CaMg$_2$CdTe$_4$ (I4/mmm); DFT (LDA); volume per atom: 27 A^3/atom
SrPtO$_3$ (Cmcm), (110)-oriented surface, 12.2 Å film; MACE-MPA-0 (machine-learned potential); γ$_{surf}$: 1.2 J/m²